Simulation summary

| Formula | Symmetry | System | Theory | Density of states within about 0.4 eV of the Fermi level [states/eV per atom] |
|---|---|---|---|---|
| WNi3 | Pm-3n | Pt substituting for Ni, 16.7% Pt | r2SCAN | 0.385 |